Calculated properties

At the PBEsol on HSE06 geometries level, the tantalum-chlorine pair (Ta<sub>Zr</sub>–Cl<sub>O</sub>) in monoclinic O<sub>2</sub>Zr (P2<sub>1</sub>/c) (charge -1, spin 1/2, on the O site with 3 Zr at a mean 2.09 Å, about C1 symmetry, nucleus: Zr with 7 O at 2.07 to 2.30 Å, 3.39 Å from the atom with the most spin) (remark: hardly checked against measurements for such a metal; this charge is never the stable one; the isotropic part is numerically unsure by about 3 MHz; the isotropic part lacks core polarization) shows an a<sub>iso</sub>(⁹¹Zr) of -6.32 MHz.
According to r2SCAN+rVV10, the reaction Sn-O + NH3 → Sn-NH2 + H-O of one molecule with one Sn-O bond in amorphous phase of SnO<sub>2</sub> (at the saddle point for a chosen 2.12 Å Sn–O bond whose attacked Sn is bonded to 6 O and whose leaving O is bonded to 4 Sn at 95°, 100° and 117° to it) (remark: a learned potential made the glass; other bonds change too) has a ν<sub>imag</sub> (rest of the glass frozen) of 55 cm^-1, an internuclear distance r between the attacked tin and the leaving oxygen of 2.71 Å, a distance between the attacked Sn and the N of the molecule of 2.65 Å, a r(N_mol···H_transferred) of 1.22 Å and an O(leaving)–H(transferred) distance of 1.18 Å.